wurtzite zinc telluride (space group No. 186), Zn interstitial | HSE | (2+/+) thermodynamic transition level above the valence band edge: 0.62 eV | (2+/+) thermodynamic transition level below the conduction band edge: 1.72 eV | (+/0) thermodynamic transition level above the valence band edge: 1.12 eV | (+/0) thermodynamic transition level below the conduction band edge: 1.23 eV
TlSbP2S6 (space group No. 4), F at the S position, crystallographic site 2a located at 0.09, 0.7, 0.23 | HSE | (+/−) thermodynamic transition level above the valence band edge: 1.71 eV | (+/−) thermodynamic transition level below the conduction band edge: 0.92 eV
BeZnSi2As4 (space group No. 82), Li at the Be position | HSE | (0/−) thermodynamic transition level above the valence band edge: 0.05 eV | (0/−) thermodynamic transition level below the conduction band edge: 1.71 eV
double perovskite Ba2ZnMoO6, vacant Ba site | HSE (remark: further charges may be stable) | (3+/2+) thermodynamic transition level above the valence band edge: 0.91 eV | (3+/2+) thermodynamic transition level below the conduction band edge: 2.72 eV | (2+/2−) thermodynamic transition level above the valence band edge: 1.27 eV | (2+/2−) thermodynamic transition level below the conduction band edge: 2.36 eV
AgAlGe2O6 (space group C2/c), Ge vacancy | HSE (remark: further charges may be stable) | (2−/3−) thermodynamic transition level above the valence band edge: 1.89 eV | (2−/3−) thermodynamic transition level below the conduction band edge: 1.35 eV
CaZn(CO3)2 (space group R-3), Cl on O's site | r2SCAN with HSE06 band edges | (+/0) thermodynamic transition level above the valence band edge: 3.99 eV | (+/0) thermodynamic transition level below the conduction band edge: 2.19 eV | (0/−) thermodynamic transition level above the valence band edge: 4.00 eV | (0/−) thermodynamic transition level below the conduction band edge: 2.18 eV
silver thiophosphate (Ag3PS4) (space group No. 31), vacant S site, site 4b, x/a = 0.22, y/b = 0.66, z/c = 0.57 | r2SCAN with HSE06 band edges (remark: further charges may be stable) | (2+/+) thermodynamic transition level above the valence band edge: 0.39 eV | (2+/+) thermodynamic transition level below the conduction band edge: 1.85 eV | (+/0) thermodynamic transition level above the valence band edge: 0.42 eV | (+/0) thermodynamic transition level below the conduction band edge: 1.82 eV
Ba3(VO)2(PO4)4 (space group No. 2), vanadium interstitial | HSE (remark: further charges may be stable) | (5+/4+) thermodynamic transition level above the valence band edge: 0.33 eV | (5+/4+) thermodynamic transition level below the conduction band edge: 2.88 eV | (4+/3+) thermodynamic transition level above the valence band edge: 0.99 eV | (4+/3+) thermodynamic transition level below the conduction band edge: 2.23 eV | (3+/2+) thermodynamic transition level above the valence band edge: 1.03 eV | (3+/2+) thermodynamic transition level below the conduction band edge: 2.19 eV
scheelite-type barium tungstate (space group No. 88), H interstitial | r2SCAN with HSE06 band edges | (+/−) thermodynamic transition level above the valence band edge: 4.11 eV | (+/−) thermodynamic transition level below the conduction band edge: 2.21 eV
quartz (silica) (space group No. 154), B at the Si position paired with the Cu interstitial | PBE0 (remark: the host may rearrange around B_Si–Cu_i(-2)) | (0/2−) thermodynamic transition level above the valence band edge: 7.01 eV
ZnSiAsP (space group No. 9), Al at the Zn position | HSE | (+/0) thermodynamic transition level above the valence band edge: 1.77 eV | (+/0) thermodynamic transition level below the conduction band edge: 0.04 eV
Mg3ZnO4 (space group Pmmm), O vacancy, site 2s at 0.5 0 0.24 | r2SCAN with HSE06 band edges (remark: further charges may be stable) | (2+/+) thermodynamic transition level above the valence band edge: 2.35 eV | (2+/+) thermodynamic transition level below the conduction band edge: 2.53 eV | (+/0) thermodynamic transition level above the valence band edge: 2.80 eV | (+/0) thermodynamic transition level below the conduction band edge: 2.08 eV
trirutile-type lithium hexafluorogermanate, F interstitial | DD-RSH-CAM | (+/0) thermodynamic transition level above the valence band edge: 3.02 eV | (+/0) thermodynamic transition level below the conduction band edge: 10.65 eV | (0/−) thermodynamic transition level above the valence band edge: 6.65 eV | (0/−) thermodynamic transition level below the conduction band edge: 7.03 eV
Y6SeO12 (space group No. 148), Mg at the Y position | DD-RSH-CAM | (+/−) thermodynamic transition level above the valence band edge: 2.21 eV | (+/−) thermodynamic transition level below the conduction band edge: 3.22 eV
α-silicon nitride (space group No. 159), P at the Si position, 6c site (0.09, 0.83, 0.29) | HSE | (+/−) thermodynamic transition level above the valence band edge: 4.28 eV | (+/−) thermodynamic transition level below the conduction band edge: 1.86 eV
Sn(PF6)F (space group No. 1), O at the F position, crystallographic site 1a located at 0.03, 0.95, 0.43 | HSE | (+/0) thermodynamic transition level above the valence band edge: 1.31 eV | (+/0) thermodynamic transition level below the conduction band edge: 4.93 eV | (0/−) thermodynamic transition level above the valence band edge: 1.46 eV | (0/−) thermodynamic transition level below the conduction band edge: 4.79 eV
Cu2HgGeSe2S2 (space group No. 5), La at the Hg position | r2SCAN with HSE06 band edges | (+/0) thermodynamic transition level above the valence band edge: 0.75 eV | (+/0) thermodynamic transition level below the conduction band edge: 0.01 eV
Li3DySb2 (space group No. 164), vacant Sb site | HSE (remark: further charges may be stable; 4f levels left out) | (+/0) thermodynamic transition level above the valence band edge: 0.12 eV | (+/0) thermodynamic transition level below the conduction band edge: 0.00 eV
CsTeSe3 (space group No. 14), H interstitial | HSE | (+/−) thermodynamic transition level above the valence band edge: 0.45 eV | (+/−) thermodynamic transition level below the conduction band edge: 0.86 eV
wurtzite AlSb (space group P63mc), Sm on Al's site | r2SCAN+rVV10 with HSE06 band edges (remark: 4f levels left out) | (0/−) thermodynamic transition level above the valence band edge: 1.50 eV | (0/−) thermodynamic transition level below the conduction band edge: 0.14 eV
lithium hexafluorohafnate (Li2HfF6) (space group No. 162), H interstitial | HSE | (+/−) thermodynamic transition level above the valence band edge: 6.82 eV | (+/−) thermodynamic transition level below the conduction band edge: 3.09 eV
tetragonal lanthanum vanadate (space group No. 141), Mo at the vanadium position | DD-RSH-CAM (remark: further charges may be stable) | (+/0) thermodynamic transition level above the valence band edge: 4.76 eV | (+/0) thermodynamic transition level below the conduction band edge: 1.49 eV
wurtzite-derived beryllium silicon nitride, Si antisite on the N site, crystallographic site 4a located at 0.08, 0.62, 0.37 | r2SCAN with HSE06 band edges (remark: further charges may be stable) | (3+/2+) thermodynamic transition level above the valence band edge: 1.75 eV | (3+/2+) thermodynamic transition level below the conduction band edge: 4.75 eV | (2+/+) thermodynamic transition level above the valence band edge: 2.32 eV | (2+/+) thermodynamic transition level below the conduction band edge: 4.18 eV | (+/0) thermodynamic transition level above the valence band edge: 2.72 eV | (+/0) thermodynamic transition level below the conduction band edge: 3.78 eV
In2AlN3 (space group No. 36), Sn at the In position | DD-RSH-CAM | (+/0) thermodynamic transition level above the valence band edge: 2.30 eV | (+/0) thermodynamic transition level below the conduction band edge: 0.02 eV